First-principles data

We ran SCAN+rVV10 on BaBiNaO6Ti (F-43m) (+1% (001) biaxial strain) (remark: doubtful) and found that its effective mass of electrons is 0.34 m0. We ran r²SCAN+D3(BJ) on BrI (No. 63) (biaxially strained by -1% in the (001) plane) and found that its effective mass of electrons is 0.70 m0. We ran DFT-HSE06 on SnCa<sub>2</sub>O<sub>4</sub> (No. 139) and found that its effective mass of electrons is 0.36 m0. We ran mTASK on NaPbSb (P63mc) and found that its effective mass of electrons is 0.25 m0. When C<sub>12</sub>H<sub>10</sub>Cl<sub>2</sub>HgN<sub>2</sub>O<sub>4</sub> (No. 2) (P = 2 GPa) is calculated with r²SCAN+D3(BJ), the effective mass of electrons is 3.22 m0. When GaNaS<sub>2</sub> (No. 122) is calculated with DFT (LDA), the effective mass of electrons is 0.26 m0. We ran DFT (LDA) on PbCs<sub>2</sub>F<sub>2</sub>I<sub>4</sub> (No. 139) and found that its effective mass of electrons is 0.45 m0. We ran r²SCAN+D3(BJ) on AlGaSe<sub>3</sub> (No. 36) and found that its effective mass of electrons is 0.39 m0. We ran TASK on Hf3SnS7Se (P3m1) and found that its effective mass of electrons is 0.58 m0. When Pb5CdSe3S3 (P4/mmm) is calculated with DFT-HSE06, the effective mass of electrons is 0.22 m0. When a two-dimensional crystal of ScGeBiTe<sub>4</sub> (biaxially strained in plane by +0.5%) is calculated with mTASK, the effective mass of electrons is 0.53 m0. When AgAu3Ga4O8 (R-3m) is calculated with r²SCAN+D3(BJ), the effective mass of electrons is 0.51 m0. Experiment gives unstrained PbS (halite, Fm-3m) an electron mass of 0.16 m_e (density-of-states). When PbS (No. 186) (biaxially strained by +1% in the (0001) plane) is calculated with r²SCAN+rVV10, the effective mass of electrons is 0.21 m0. When pyrochlore-type Zr<sub>2</sub>La<sub>2</sub>O<sub>7</sub> (biaxially strained by -1.2% in the (111) plane) is calculated with DFT-PBEsol, the effective mass of electrons is 0.98 m0. When ZnLi<sub>2</sub>Br<sub>2</sub>I<sub>2</sub> (No. 1) (ε_[010] = +1%, uniaxial) is calculated with SG4, the effective mass of electrons is 0.38 m0. When La<sub>2</sub>GeBr<sub>2</sub> (No. 164) is calculated with r²SCAN+D3(BJ), the effective mass of electrons is 0.38 m0.